Calculated properties

HSE run on trigonal magnesium beryllium zinc selenide (MgBeZn₂Se₄) in P3m1, no. 156 finished: computed energy gap = 3.0 eV